Crystal  Case  Method  Remark  Fermi level, counted upwards from the conduction band minimum, at which the ion takes two electrons and parts into a neutral O vacancy and a distant ion (charge +1) [eV]
F on O's site in amorphous Ga-Zn oxide (Ga:Zn = 5:1)  at an O site originally bonded to Ga at 1.83 Å, Ga at 1.84 Å, Ga at 1.92 Å  DD-PBE0  a learned potential made the glass; not checked against measurements; one site in one model; includes a lasting rearrangement of the glass  -1.21
Cl_O in a-In2O3  site: O, original coordination: 4 In (2.05, 2.11, 2.20, 2.23 Å)  DD-PBE0  a learned potential made the glass; not checked against measurements; one site in one model  0.36
one F atom replacing one O atom in amorphous In-Zn oxide (In:Zn atomic ratio 2:1)  O site originally coordinated by three In at 2.09, 2.22 and 2.25 Å and one Zn at 2.47 Å  DD-PBE0  a learned potential made the glass; not checked against measurements; one site in one model; includes a lasting rearrangement of the glass  0.32
fluorine-on-oxygen substitutional defect in InGaZnO4 (amorphous, 3 K/ps cooling)  fourfold O site in the pristine host, with Ga at 1.85 Å and Zn at 2.03, 2.07 and 2.09 Å  HSE06  a learned potential made the glass; not checked against measurements; one site in one model  0.92
F on O's site in amorphous In-Ga-Zn oxide (In:Ga:Zn = 1:2:1)  at an O site originally bonded to Ga at 1.84 Å, Zn at 1.92 Å, In at 2.10 Å  HSE06  a learned potential made the glass; not checked against measurements; one site in one model; includes a lasting rearrangement of the glass  0.77
one F atom replacing one O atom in amorphous In-Ga oxide (In:Ga atomic ratio 1:5)  at an O site with original bond lengths of 1.85 and 1.86 Å (Ga–O) and 2.18 Å (In–O)  r2SCAN  a learned potential made the glass; not checked against measurements; one site in one model  0.46
a-InGaZnO (In:Ga:Zn = 1:1:2) with one O atom replaced by F  O site with d(O–Ga) = 1.82 Å and d(O–Zn) = 1.96, 1.97 Å in the defect-free cell  HSE06 (relaxed in HSE06)  a learned potential made the glass; not checked against measurements; one site in one model  0.44
a-InGaZnO (In:Ga:Zn = 1:3:6) with one O atom replaced by F  O site, pre-defect nearest-neighbor distances 1.92 Å (Zn), 1.97 Å (Zn), 2.03 Å (Ga), 2.23 Å (In)  r2SCAN  a learned potential made the glass; not checked against measurements; one site in one model; a lower form of another sort isn't counted  0.62
F on O's site in amorphous In-Ga-Zn oxide (In:Ga:Zn = 4:1:1)  at an O site originally bonded to In at 2.12 Å, In at 2.15 Å, In at 2.17 Å, In at 2.20 Å  r2SCAN  a learned potential made the glass; not checked against measurements; one site in one model  1.05
one Cl atom replacing one O atom in amorphous In-Zn oxide (In:Zn atomic ratio 1:3)  O site originally coordinated by three Zn at 1.95, 1.98 and 2.01 Å and one In at 2.22 Å  HISS  a learned potential made the glass; not checked against measurements; one site in one model  0.68
one F atom replacing one O atom in amorphous Ga-Zn oxide (Ga:Zn atomic ratio 1:1)  at an O site with original bond lengths of 1.83 and 1.84 Å (Ga–O) and 1.98 Å (Zn–O)  DD-PBE0  a learned potential made the glass; not checked against measurements; one site in one model; includes a lasting rearrangement of the glass  -0.57
a-InGaZnO (In:Ga:Zn = 4:2:3) with one O atom replaced by F  averaged over sites  DD-PBE0  a learned potential made the glass; not checked against measurements; some of the neutral vacancies are shallow in r2SCAN, and may ionise in a larger cell  0.31